Simulation summary

Ti5CN4 in R-3m by DFT (r2SCAN) => real permittivity ε′ at 633 nm -3.9, dielectric loss factor ε″ at 633 nm wavelength 3.3
TiNbAuAl in Pmmm by DFT (r2SCAN) => mean net atomic charge of Ti from Bader analysis 1.23 e, mean net atomic charge of Nb from Bader analysis 0.31 e, mean net atomic charge of Au from Bader analysis -2.13 e, mean net atomic charge of Al from Bader analysis 0.60 e
Lu2ThS3 in P-3m1, trigonal by hybrid DFT (HSE06) => computed energy band gap 0.00 eV
Cs2NaRuF6 in Fm-3m, cubic by hybrid DFT (HSE06) => computed minimum direct band gap 2.72 eV
Ca6SbSe4 in Cmcm, orthorhombic by r2SCAN+rVV10 => volume per atom 27.9 Å³ per atom
YP3O9 in P21/m by DFT (r2SCAN) => stiffness coefficient c11 129 GPa, stiffness coefficient c12 16.2 GPa, stiffness coefficient c13 14.5 GPa, stiffness coefficient c22 143 GPa, stiffness coefficient c23 57.8 GPa, stiffness coefficient c33 82.8 GPa
LaCo6Si6 in P6/mmm, hexagonal by DFT (r2SCAN) => product of resistivity and electron mean free path along the least favourable axis 57.7 ×10⁻¹⁶ Ω m²
RbTlCaF4 in I4mm, tetragonal by DFT (r2SCAN) => average Bader volume of Rb 26.1 Å3, average Bader volume of Tl 31.4 Å3, average Bader volume of Ca 11.1 Å3, average Bader volume of F 16.6 Å3